According to r²SCAN + harmonic transition-state theory, Br interstitial migration in RhSi (Pnma, #62) (parallel to [010], the direction of highest diffusivity, in 1 bar HBr + 1 bar H2, treated as a dilute solid solution with no compound phases, at equilibrium Br replaces one Si and pushes it off its site) (remark: not checked against measurements; the lowest interstitial has a host atom off its site, which may take a high barrier to reach; the small cell strains the interstitial, raising its energy; the small cell strains the saddle, raising its energy; a lower path may have been missed) has a log10 of the permeability in atoms/(m s) (100 °C) of -95.1, a log10 of the permeability in atoms/(m s) (400 °C) of -45.1 and a log10 of the permeability in atoms/(m s) (800 °C) of -21.9.

At the RPBE + harmonic transition-state theory on rescaled r²SCAN geometries and vibrations level, O interstitial migration in ZrSi2 (Cmcm, #63) (along the fastest direction [100], p(O2) = 1 bar, assuming a dilute solution and no compound formation) (remark: not checked against measurements; an unconverged hop may be higher; beyond the dilute limit, so only a formal value) shows a log10 of the permeability in atoms/(m s) (100 °C) of 20.0, a log10 of the permeability in atoms/(m s) (400 °C) of 19.0 and a log10 of the permeability in atoms/(m s) (800 °C) of 18.6.

According to RPBE + harmonic transition-state theory on rescaled r²SCAN geometries and vibrations, Br interstitial migration in OsAl (Pm-3m, #221) (exposed to HBr and H2 at 1 bar each, extrapolated from infinite dilution, ignoring compound formation) (remark: not checked against measurements; the small cell strains the interstitial, raising its energy; the small cell strains the saddle, raising its energy) has a log10 of the permeability in atoms/(m s) (100 °C) of -112.7, a log10 of the permeability in atoms/(m s) (400 °C) of -55.0 and a log10 of the permeability in atoms/(m s) (800 °C) of -28.1.

At the PBEsol + harmonic transition-state theory on rescaled r²SCAN geometries and vibrations level, Ar migration by the interstitial mechanism in TiC (Fm-3m) (at rest Ar takes a site of C and pushes that atom out, under 1 bar of Ar, as if the solution stayed dilute and no compound formed) (remark: not checked against measurements; the lowest interstitial has a host atom off its site, which may take a high barrier to reach; the small cell strains the saddle, raising its energy; a lower path may have been missed) shows a log10 of the permeability in atoms/(m s) (100 °C) of -172.1, a log10 of the permeability in atoms/(m s) (400 °C) of -88.0 and a log10 of the permeability in atoms/(m s) (800 °C) of -48.9.